Calculated properties

## orthorhombic intermetallic MgZrAgIn (Pmmm, #47)
r²SCAN results
absorption of a small sphere in water (400 to 700 nm): 17 μm²/μm³
absorption of a small sphere in water (700 to 1350 nm): 7.7 μm²/μm³

## NaLaCoWO6 (P21)
r2SCAN+U results
field gradient Vzz (Na): -0.59 ×10²¹ V/m²
field gradient's asymmetry (Na): 0.36
quadrupole coupling size (Na): 1.49 MHz
highest NQR line (Na): 0.759 MHz
field gradient Vzz (La): -10.8 ×10²¹ V/m²
field gradient's asymmetry (La): 0.09

## Cr2Pt9Sb (P4/mmm)
r²SCAN results
nearest neighbours (Cr–Pt): 2.72 Å
nearest neighbours (Pt–Pt): 2.75 Å
nearest neighbours (Pt–Sb): 2.79 Å

## tetragonal intermetallic Sc3MgPd4 (I4/mmm, #139)
r²SCAN results
shear modulus: 39.4 GPa
Young's modulus: 106 GPa
Poisson ratio: 0.35
density: 6.99 g/cm³
hydrostatic bulk modulus: 115 GPa
universal anisotropy index: 0.26